magnesium mercury selenide (MgHgSe2) in P3m1, #156; DFT (PBEsol) (remark: doubtful: the gap is so narrow that the bands may be inverted); mean electron mass: 0.04 electron masses